Calculated properties

Within ωB97M-V//ωB97X-D3(BJ), the gas-phase DEA channel Pd(CO)₄ + e⁻ → Pd(CO)₃⁻ + CO (remark: not checked against measurements) is found to have a thermochemical threshold energy at 0 K of -0.23 eV. Within B2GP-PLYP-D3(BJ)//ωB97X-D3(BJ), the gas-phase dissociative ionization e⁻ + WCp(CO)(NO) → WCp(NO) + CO⁺ + 2 e⁻ (remark: not checked against measurements; the double hybrid and the other functionals disagree; a ground state's spin is unsure) is found to have a thermochemical threshold energy at 0 K of 17.32 eV. Within CCSD(T)//ωB97X-D3(BJ), the GeO(OH)⁺ + OH⁻ channel in the electron-impact ion-pair dissociation of gas-phase GeO(OH)₂ (remark: not checked against measurements) is found to have a thermochemical threshold energy at 0 K of 11.48 eV. Within B2GP-PLYP-D3(BJ)//ωB97X-D3(BJ), the gas-phase dissociative ionization e⁻ + S(O)H2 → S(O)H + H⁺ + 2 e⁻ (remark: not checked against measurements) is found to have a thermochemical threshold energy at 0 K of 15.90 eV.